r2SCAN+SOC gives MoSi2-type PdTi₂ (I4/mmm, No. 139) (-1.5% strain applied along the [100] axis) a DOS within ~0.2 eV of E_F of 0.602 states/eV per atom, an average electron speed at the Fermi level of 4.320 10⁵ m/s, a strain energy per atom of 1.880 meV/atom and a uniaxial normal stress (compression negative) of -2.348 GPa.
r2SCAN predicts that orthorhombic IrZrSi (Pnma, No. 62) (remark: without LO-TO splitting) has a highest-frequency Γ mode without LO–TO splitting of 398 cm⁻¹.
r2SCAN predicts that trigonal Cu₂NaAgSe₂ (P-3m1, No. 164) has a crystal density of 6.125 g/cm³, a mean nearest-neighbour distance of 2.577 angstrom, a lattice constant a of 4.087 angstrom, a c-axis lattice parameter of 7.793 angstrom and an average nearest-neighbor distance at the 12-coordinate Ag site of 2.935 angstrom.
PBEsol predicts that Cu3AuAl4 (P4/mmm) has a calculated band-gap energy of 0.00 eV.
PBEsol gives LiSr2AgAs2 (P-6m2) a bulk modulus of 50 GPa.
r2SCAN gives monoclinic Ga₃Sc₄Si₅ (Cm, No. 8) a formation enthalpy of -0.46 eV atom⁻¹.
r2SCAN gives rhombohedral ordered Sn₀.₄Ge₀.₆S₀.₄Se₀.₆ (R3m, No. 160) (under 0.5 GPa) an average volume per atom of 24.1 Å³/atom.
PET-MAD-S 1.6 (machine-learned potential) gives FrAgF5 (C2/m) a softest optical mode frequency at q = 0 (negative if unstable) of -57.75 cm⁻¹.